{"compound": "Zr₇Zn₂Te₂", "space_group": "Imm2, orthorhombic", "system": "non-spin-polarized", "method": "r2SCAN", "energy of formation [eV per atom]": -0.48}
{"compound": "Nb₂Ir₂GaSb", "space_group": "I4̄2d, tetragonal", "method": "r2SCAN", "energy of formation [eV per atom]": -0.68}
{"compound": "YNi₂B₂", "space_group": "C2/c, monoclinic", "method": "r2SCAN", "energy of formation [eV per atom]": -0.59}
{"compound": "Lu₃Pd₂Ga₉", "space_group": "Immm, orthorhombic", "method": "r2SCAN", "energy of formation [eV per atom]": -0.64}
{"compound": "ScPt₂Be", "space_group": "P4/mmm, tetragonal", "method": "r2SCAN", "energy of formation [eV per atom]": -0.98}
{"compound": "Be₂ReO₃(CN)₃", "space_group": "R3, rhombohedral", "method": "r2SCAN", "energy of formation [eV per atom]": -0.57}
{"compound": "AlCrF₆", "space_group": "Fm3̄m, cubic", "method": "PBE", "energy of formation [eV per atom]": -3.06}
{"compound": "phosphoryl fluoride", "space_group": "R3m, rhombohedral", "method": "PBE", "energy of formation [eV per atom]": -2.45}
{"compound": "cesium hexafluoroantimonate", "space_group": "R3m, rhombohedral", "method": "PBE", "energy of formation [eV per atom]": -2.53}
{"compound": "NaAlSi₂O₆", "space_group": "P1, triclinic", "system": "non-spin-polarized", "experiment": "NaAlSi2O6 (phase not stated): formation enthalpy -3029.4 kJ/mol (298 K)", "method": "r2SCAN", "energy of formation [eV per atom]": -2.94}
{"compound": "SrPd₄Sn₂", "space_group": "I4/mcm, tetragonal", "method": "PBE", "energy of formation [eV per atom]": -0.66}
{"compound": "TiNiZn", "space_group": "P6₃/mmc, hexagonal", "method": "PBE", "energy of formation [eV per atom]": -0.32}
{"compound": "ScFeH₇", "space_group": "R3m, rhombohedral", "method": "PBE", "energy of formation [eV per atom]": -0.21}
{"compound": "CuMnF6", "space_group": "Imma", "method": "r2SCAN", "energy of formation [eV per atom]": -2.31}
{"compound": "Na₂MgPb", "space_group": "P6₃/mmc, hexagonal", "method": "r²SCAN+rVV10", "energy of formation [eV per atom]": -0.24}
{"compound": "CsBaZn2Sb4", "space_group": "P4mm", "method": "r²SCAN+rVV10", "energy of formation [eV per atom]": -0.54}
{"compound": "Cs₂CaH₄", "space_group": "I4/mmm, tetragonal", "method": "PBE", "energy of formation [eV per atom]": -0.34}
{"compound": "BaTiF₅", "space_group": "Imma, orthorhombic", "method": "r²SCAN+U", "energy of formation [eV per atom]": -3.84}
{"compound": "C₂NS₂Cl₃", "space_group": "P2₁/m, monoclinic", "method": "r²SCAN+D4", "energy of formation [eV per atom]": 0.01}
{"compound": "CrCl2", "space_group": "I4/mcm", "experiment": "CrCl2 (orthorhombic, Pnnm): formation enthalpy -395 kJ/mol", "method": "r²SCAN+U+rVV10", "energy of formation [eV per atom]": -1.12}
{"compound": "CaMnC", "space_group": "P42/mmc", "method": "PBE", "energy of formation [eV per atom]": 0.22}
{"compound": "zinc cyanamide", "space_group": "I4̄m2, tetragonal", "method": "r²SCAN+rVV10", "energy of formation [eV per atom]": -0.16}
{"compound": "SrPd2AuSb", "space_group": "P4/nmm", "method": "PBE", "energy of formation [eV per atom]": -0.62}
{"compound": "Li₂B₂Se₅", "space_group": "C2/c, monoclinic", "method": "r2SCAN", "energy of formation [eV per atom]": -0.61}